Calculated properties

* orthorhombic TiBr<sub>2</sub>I in Amm2, neutral V<sub>Br</sub> center (site 2 of 3), 32-atom simulation cell, with respect to the elemental phases: r²SCAN+D3(BJ) E<sub>f</sub> 3.1 eV
* (100) monoclinic Al<sub>6</sub>PAs<sub>5</sub> surface in C2, t<sub>film</sub> = 6.0 Å: HISS (remark: doubtful: it includes the strain energy of another functional's geometry) surface energy σ 1.0 J m⁻²
* hexagonal Fe<sub>2</sub>Ga<sub>2</sub>S<sub>5</sub> in P6<sub>3</sub>/mmc, two-dimensional crystal, 2 ML: r²SCAN+rVV10 (remark: not the ground state) near-E<sub>F</sub> spin polarization -99.61 %, largest atomic spin magnetic moment 3.580 Bohr magnetons
* trigonal MgCd<sub>5</sub>Se<sub>2</sub>Te<sub>4</sub> in P3m1, As<sub>Te</sub> center (site 3 of 4), site fraction 1/12: r2SCAN calculated largest gap near E<sub>F</sub> 0.807 eV, calculated occupied-unoccupied gap 0.000 eV
* FePtPd6Ni8 in Cmmm: SOGGA DOS near E<sub>F</sub> (about ±0.4 eV) 1.331 states/eV per atom, near-E<sub>F</sub> spin polarization -52.21 %, largest atomic spin magnetic moment 3.073 Bohr magnetons
* (110) tetragonal Ta<sub>2</sub>WCu surface in P4/mmm, t<sub>film</sub> = 4.6 Å: HSE06 DOS near E<sub>F</sub> (about ±0.2 eV) 0.716 states/eV per atom
* (111) cubic Mg<sub>3</sub>Ga surface in Pm-3m, t<sub>film</sub> = 12.4 Å: HSE06 calculated E<sub>gap</sub> 0.0 eV
* CdHg2Zn2Te5 in C2: PET-OMAD-S (machine-learned potential) V/N 32 A^3/atom
* (11-20) trigonal Al<sub>3</sub>BN<sub>2</sub>P<sub>2</sub> surface in P3m1, t<sub>film</sub> = 8.2 Å: HSE06 (remark: doubtful: it includes the strain energy of another functional's geometry) surface energy σ 0.6 J m⁻²
* Ba2IrBiN in P4/mmm, Pt substituting for Ir, 1 in 6: HSE06 DOS near E<sub>F</sub> (about ±0.4 eV) 0.221 states/eV per atom
* monoclinic HfSeTe in Pm, two-dimensional crystal, 1L: HSE12s (remark: doubtful) calculated E<sub>g</sub>^dir 0.330 eV
* IrRh4Al5 in P4/mmm, neutral H interstitial, 40-atom cell: r2SCAN largest displacement of a host atom 0.091 angstrom
* rhombohedral CsMgH<sub>3</sub> in R-3m, Na<sub>Mg</sub> center (site 1 of 2), x_Na = 8.33%: SOGGA11 (remark: doubtful) total magnetic moment per cell 0.193 Bohr magnetons, largest atomic spin magnetic moment 0.004 Bohr magnetons
* YAu4Sn in P4/mmm, (101) surface, 13.5 Å film: LDA workfunction 4.7 eV
* rhombohedral CaGe<sub>2</sub>P<sub>2</sub> in R-3m, Sn<sub>Ge</sub> center, site fraction 1/14: HSE06 DOS near E<sub>F</sub> (about ±0.4 eV) 0.080 states/eV per atom
* tetragonal YbRu<sub>2</sub>P<sub>2</sub> in I4/mmm, neutral P<sub>Ru</sub> center, 25-site supercell: r2SCAN (remark: doubtful) DOS near E<sub>F</sub> (about ±0.4 eV) 1.692 states/eV per atom